## the gas-phase dissociation Pt(MeCp)Me2(NH2)⁺ → Pt(MeCp)Me(NH2) + CH3⁺
ωB97M-V//ωB97X-D3(BJ) results
remark: not checked against measurements
D(0 K): 4.75 eV

## amorphous Al2O3 capped with amorphous ZrO2, Al atom (bonded to 5 O at 1.76 to 2.22 Å; 2.4 Å from the defect's centre; 4.2 Å into the amorphous Al2O3 from the interface) at an O vacancy (charge +2; 3.0 Å into the amorphous Al2O3 from the interface) in a stack
HSE06 ΔSCF results
remark: atoms' shifts narrowly missed their lab check; one small model of the interface; includes a wider rearrangement of the stack; the frozen core made Al's shifts 12% off in test molecules
ΔBE (Al 2p, same atom, with defect minus without): 0.89 eV

## Si–C bond-breaking reaction of Si(OH)2F-CH2SiH3 (a cluster modeling SiC or SiCO) with NH2O⁻ in water, 3 further explicit waters, etchant at 1 mol/L, an alternative to the lowest path found, associative path
ωB97M-V/C-PCM//B3LYP-D4 results
remark: this method missed its lab check
Gibbs free energy of activation ΔG‡ at 25 °C for the greatest climb from the reactants or any previously reached minimum: 137.8 kJ mol⁻¹

## HfSiO4 (I41/amd), P on Si's site next to P on Si's site, charge 0
r²SCAN results
remark: such values missed their lab check, which had only other elements
Hf 4f XPS binding energy shift from the pristine host (initial-state approximation, one atom 2.8 Å away from the defect center): -0.42 eV
Hf 4f XPS binding energy shift from the pristine host (initial-state approximation, one atom 3.6 Å away from the defect center): 0.06 eV
Hf 4f XPS binding energy shift from the pristine host (initial-state approximation, one atom 3.9 Å away from the defect center): -0.75 eV

## SiCl on Ti5Si3(0001) with mixed Si/Ti termination, 1.44 nm² cell
optB88-vdW//rev-vdW-DF2 results
remark: not checked against measurements; at best metastable in rev-vdW-DF2; lies above a mixture of thinner and denser layers in rev-vdW-DF2; the program warned about an electronic state
coverage-dependent average formation energy per adsorbate, θ = 6.3 nm⁻², relative to SiH4, HCl and H2 in the gas phase: -1.42 eV

## SiF2I2 on Co/Si-terminated CoSi2(110)
r2SCAN+rVV10//rev-vdW-DF2 results
remark: the same calculation in rev-vdW-DF2 missed its lab check on binding energies
harmonic Gibbs free energy of adsorption at 10 Pa and 200 °C: 0.42 eV
harmonic Gibbs free energy of adsorption at 10 Pa and 300 °C: 0.68 eV
harmonic Gibbs free energy of adsorption at 10 Pa and 400 °C: 0.94 eV

## non-crystalline InGaZnO4 formed by cooling at 270 kelvin per picosecond, O vacancy holding one H (charge 0; as H on metal; the missing O was bonded to 2 In and 1 Ga; nearest metals Ga at 1.9 Å, In at 2.3 Å, Zn at 2.7 Å, In at 2.7 Å and In at 3.6 Å)
HSE06 results
remark: not checked against measurements; a learned potential made the glass; it may ionize in a larger cell
relative energy E_rel (zero at the mean of the two neighboring charge states, positive for a never-stable form): 1.03 eV

## bare Co(0001) surface, surface Co atom (bonded to 9 Co, and to C of the adsorbate; level with the adsorbate-free surface's top heavy atom; one of 2 alike) beside intact adsorbed C2H4, coverage 1.19 per nm²
r2SCAN+rVV10 results
Co-Co bond length (min): 2.41 Å
longest Co–Co bond: 2.52 Å
Co–C bond length to the adsorbate: 2.24 Å

## the reactant complex of the gas-phase ligand exchange MoH(O)2Br + AlH3 → MoH2(O)2 + AlH2Br, singlet
ωB97X-D3(BJ) results
entropy relative to the separated reactants at 298 K and 1 bar: -151.5 J/(mol K)
additional inter-reactant Mo–Al bond distance: 2.81 Å
Mo–Al Mayer BO (additional inter-reactant bond): 0.23
additional inter-reactant O–Al bond distance: 1.92 Å
O–Al Mayer BO (additional inter-reactant bond): 0.57
q_Hirshfeld (first reactant fragment): 0.07 e

## bare (001) face of tetragonal-phase SrTiO3, terminated by a TiO2 plane, etch step *Ti + *OH + HBr(g) → *Ti-Br + H2O(g) (HBr turning OH into H2O, with its Br going to Ti; once the site has reacted with 1 HBr), 1.21 nm² cell
RPBE//r2SCAN+rVV10 results
remark: not checked against measurements; a barrierless path may exist; a higher saddle may lie on the way; the reference surface relaxed to a lower form
effective activation energy E_a,eff (largest uphill climb from any state to a later one, desorption included): 0.49 eV

## bilayer of GaSe-type GaInS2 (S-In-Ga-S from the bottom) on HfSe2 in AbC AbbA stacking, sites lettered from the bottom, anions in capitals, strained to a common lattice
rev-vdW-DF2 results
remark: not checked against measurements
electrostatic potential step Δφ across the slab (vacuum above minus below): 313.0 mV
interlayer shear mode (SM) frequency for rigid layers: 15.5 1/cm
layer-breathing mode (LBM) frequency for rigid layers: 27.9 1/cm

## first transition state of the OH⁻ (with N(CH3)4⁺) cleavage of the Si-N bond in Si(CH3)(NH2)2-NHSiH3, a cluster model of SiCN, in water, 3 further explicit waters, etchant at 1 mol/L, its parts already together, associative path; at this point: Si-O forms
ωB97M-V/SMD//B3LYP-D4 results
Wiberg bond index of the Si–N bond to the leaving group: 0.76
intrinsic atomic orbital partial charge on the central silicon atom: 1.64 e
q_IAO(leaving N): -1.18 e
WBI(Si–O, forming): 0.16

## AlAs (F-43m) with a substitutional beryllium concentration of 1.4×10²¹ cm⁻³ (6.25% of the aluminum sublattice), periodic array of neutral dopants, at the undoped r2SCAN lattice, no spin-orbit coupling
LAK on r2SCAN geometries results
remark: not checked against measurements
ratio of doped to pristine band group velocity at the Fermi level, with supercell folding corrected for: 1.01
band-unfolding weight on the Fermi surface: 93 %
projection of the band onto Be atoms at the Fermi surface: 2.5 %
contribution of the replaced host atom to the band at the Fermi surface before doping: 1.2 %

## gas-phase dissociative electron attachment e⁻ + Te(NH2)(NHtBu) → Te(NHtBu) + NH2⁻
r2SCAN-D4//ωB97X-D3(BJ) results
remark: not checked against measurements
thermochemical threshold at 0 K: 1.52 eV

## surface reaction CO(ads) → C(ads) + O(ads) on Si-terminated TaSi2(10-12) with 15.7 Si per nm² preadsorbed, 1.53 nm² cell
r2SCAN+rVV10//rev-vdW-DF2 results
remark: the same calculation in rev-vdW-DF2 missed its lab check on clean surfaces' barriers; the layer has a lower arrangement that the search missed; the saddle has no imaginary mode on a rigid slab; the surface itself rearranges; the layer is metastable
E_TS relative to the gas-phase reactant: -0.43 eV
transition-state energy relative to that on the clean surface, both referenced to the gas phase: -0.05 eV

## Si–O bond scission in Si(OH)2F-OSi(OH)3, a molecular model of SiO2, via acidic hydrolysis with H3O⁺ in water, 4 further explicit waters, etchant at 1 mol/L, associative path
B3LYP-D4/C-PCM results
remark: this method missed its lab check; probably too high, as the hydronium must stay beside the bond
Gibbs free energy increase at 25 °C between the two points that define the ωB97M-V barrier: 60.7 kJ mol⁻¹

## Si(100)-2×1 surface with one OH and one H per dimer and all OH groups aligned on one side of the row, reaction O-H* + O-SiH3* → (O)2SiH2* + H2 (later ligand exchange; following O-H* + SiH3(NiPr2) → O-SiH3* + HNiPr2; the grafted Si is bonded to one O of the surface), 1.18 nm² cell
HSE06-D3(BJ)//r2SCAN+rVV10 results
remark: its k-points omit Γ, so the gap may be too wide
theoretical thin-slab band gap including surface states before the reaction: 1.99 eV
slab HOMO energy vs. vacuum before reaction: -5.28 eV
pre-reaction slab LUMO (vs. vacuum): -3.29 eV
theoretical transition-state bandgap of the thin slab with surface states included: 2.00 eV

## isolated Pt adatom on Al(111) under 3% biaxial compressive strain
transition-state theory on r2SCAN+rVV10 results
remark: not checked against measurements; the prefactor is assumed, and may be tenfold off
k_ex per path, adatom ↔ surface atom (T = 25 °C): 44000 s⁻¹
k_ex per path, adatom ↔ surface atom (T = 100 °C): 1.6e+06 s⁻¹
k_ex per path, adatom ↔ surface atom (T = 250 °C): 9.4e+07 s⁻¹
k_ex per path, adatom ↔ surface atom (T = 400 °C): 9e+08 s⁻¹

## Ir(acac)3(ads) → Ir(CH3C(O)CC(CH3)O)(acac)2(ads) + H(ads) on Zn-precovered Ir(111) (15.5 Zn/nm²), 1.61 nm² cell, acac: acetylacetonate
harmonic transition-state theory on RPBE//rev-vdW-DF2 results
remark: the barrier may be too high, as the path starts above the reactants' lowest state; may be too fast, as any rise to the separated fragments isn't counted; the reactant is unbound in this method, so this means little
200 °C forward rate constant, log10(k/s⁻¹): -36.2
300 °C forward rate constant, log10(k/s⁻¹): -28.0
400 °C forward rate constant, log10(k/s⁻¹): -22.2

## β-Si3N4(0001) surface with 6.0 Cl atoms and 6.0 NH groups per nm², etch step (*N)2(*NH)SiCl + HF(g) → (*N)(*NH)SiClF + *NH (HF breaking the Si-N back bond (to *N)), 1.50 nm² cell
r2SCAN+rVV10 results
remark: charges from the smooth valence density
total Bader charge of the gas-derived atoms in the adsorbed product state: -0.39 e

## bixbyite indium(III) oxide (Ia-3), point defect Ga_In, in its lowest form at each charge
DD-r2SCAN results
remark: the supercell may bias an open shell's anisotropy; not checked against measurements
biaxial strain coefficient of the defect formation energy ((001) plane, tensile positive), lowest value over all orientations, charge state +1, Fermi energy at the valence-band edge: 35 meV/%
upper bound over defect orientations of the formation energy change per unit tensile biaxial strain in the (001) plane, charge +1, Fermi level at VBM: 108 meV/%
strain derivative of the defect formation energy for uniaxial stress along [110] (tensile strain positive), charge state +1, E_F at the VBM, minimum over defect orientations: 10 meV/%
upper limit over orientations of the formation energy vs. tensile strain slope, uniaxial stress along [110], charge +1, Fermi energy at the valence band edge: 38 meV/%

## Ga3AlP4 (P-43m), B on P's site, an ordered alloy, in the growth that favours it most, with chemical potentials relative to the elements of -0.2 eV for B and -1.05 eV for P
r2SCAN with HSE06 band edges results
remark: not checked against measurements
formation energy in the +3 charge state with the Fermi level at the valence band maximum: 4.09 eV
formation energy in the +2 charge state with the Fermi level at the valence band maximum: 3.85 eV
formation energy in the +1 charge state with the Fermi level at the valence band maximum: 3.50 eV
formation energy in the -1 charge state with the Fermi level at the valence band maximum: 3.48 eV
formation energy in the -2 charge state with the Fermi level at the valence band maximum: 4.35 eV
ΔH_f (E_F = E_VBM + E_g/2): 2.06 eV

## wurtzite GaN (P63mc), P on N's site next to a vacancy of N, net spin 1 μB at charge 0 and 0 μB at charge -1
DD-r2SCAN + one-dimensional multiphonon theory with HSE06 coupling results
remark: depends on where the coupling is taken; such values missed their lab check badly, and real capture can be far faster
direct nonradiative multiphonon electron capture cross section at T = 300 K, initial charge state 0: 7.9e-16 cm²

## rhombohedral perovskite LAO, point defect Cu_Al, net spin 2 μB at charge 0 and 1 μB at charge -1
HSE06 results
remark: such values missed their lab check
emission bandwidth at 0 K for electron capture by a center of charge 0: 0.55 eV
emission linewidth at 0 K for hole capture by the -1 charge state: 0.51 eV

## AlN(10-10), with one OH on each top Al and one H on each top N, band of the O-H stretch of hydrogen-bonded OH bonded to Al and Hf (one mode per cell) at the reacting site after the step O-H* + Hf(NMe2)4 → O-Hf(NMe2)3* + HNMe2, 0.9 nm² cell
r2SCAN+rVV10 results
remark: not checked against measurements; noisy force constants; the product may have lower forms
integrated IR absorption intensity per cell, polarised along the surface normal: 0.3 km/mol

## α-aluminum oxide (R-3c), point defect Pt_Al, charge -1, spin 1, about C3 symmetry, nucleus: Pt with 6 O at 2.09 to 2.22 Å, part of the defect and with the most spin
r2SCAN on HSE06 geometries results
remark: transition-metal guests' couplings missed their lab check; the orbital term is left out, and may be large; in a test radical the isotropic part was over 25% off the all-electron value
anisotropic ¹⁹⁵Pt hyperfine coupling constant b (A∥ = a + 2b): -22.1 MHz

## monoclinic zirconium dioxide, Y_Zr-Ta_Zr, charge -1, spin 1/2, about C1 symmetry, nucleus: Zr with 7 O at 2.01 to 2.31 Å, 3.93 Å from the atom with the most spin
HSE06 results
spin-up minus spin-down electron count in the atom's Voronoi cell: 0.024 electrons
net s-electron spin within the atom's projector augmented-wave sphere: 0.002 electrons
d-projected spin magnetization within the atom's PAW sphere: 0.018 electrons

## wurtzite CdS (P63mc) with Cl on 1.39% of the S sites (2.8×10²⁰ cm⁻³), periodic array of neutral dopants, at the undoped r2SCAN+rVV10 lattice, no spin-orbit coupling
LAK on r2SCAN geometries results
remark: the same calculation in HSE06 missed its lab check
theoretical host band gap change from the same number of free electrons alone (jellium countercharge, no dopant atoms): 0.000 eV
absorption-edge upshift ΔE (undoped host + jellium, same electron concentration n): 0.715 eV
electron effective mass from the plasma frequency (undoped host in jellium, same n): 0.317 mₑ
unscreened free-carrier plasma energy of the undoped crystal with as many electrons and a uniform neutralising background: 1.10 eV

## zincblende indium(III) phosphide (F-43m), S_P-P_In, charge +1, C3v symmetry, atom: the defect's S, with 3 In as neighbours
r²SCAN results
remark: further local modes may be missing
on-site IFC along the stiffest principal axis (rest of the lattice fixed): 9.50 eV/Å²
middle eigenvalue of the on-site force-constant matrix with all other atoms held fixed: 9.49 eV/Å²
on-site IFC (softest axis, other atoms fixed): 2.89 eV/Å²

## gaseous LaH(iPr)2, name: hydridodiisopropyllanthanum
binary-encounter-Bethe (BEB) theory on G0W0 levels//ωB97X-D3(BJ) results
remark: not checked against measurements
total ionization cross section at an incident electron energy of 8 eV: 0.321 Å²
total ionization cross section at an incident electron energy of 10 eV: 2.10 Å²
total ionization cross section at an incident electron energy of 12 eV: 3.71 Å²
total ionization cross section at an incident electron energy of 15 eV: 6.82 Å²
total ionization cross section at an incident electron energy of 20 eV: 12.6 Å²
total ionization cross section at an incident electron energy of 30 eV: 20.2 Å²

## amorphous In-Zn mixed oxide with a molar In-to-Zn ratio of 1:2, In atom (bonded to 5 O at 2.08 to 2.20 Å), defect-free, quenched sample 3
HSE06 on r2SCAN geometries results
remark: such values missed their lab check, which had only other elements; a learned potential made the glass
QCC C_Q for In-115: -200 MHz

## α-quartz SiO2 (P3221), Ge on Si's site next to interstitial Na, net spin 0 μB at charge +1 and 1 μB at charge 0, in a metastable form at charge 0
DD-r2SCAN results
remark: one charge is never the lowest (negative U); such values missed their lab check
E_opt (vertical), electron photoionization to the conduction band from charge 0: 5.44 eV
vertical PL energy, valence band hole captured by the defect at q = 0: 5.14 eV